4H-carborundum, nearest-neighbor Ga_Si–H_i pair, minimum-energy configuration at every charge state | HSE06 hybrid DFT (remark: it may have changed its form; not checked against measurements) | change in formation energy at +2% biaxial strain in the (001) plane (charge 0): -397 meV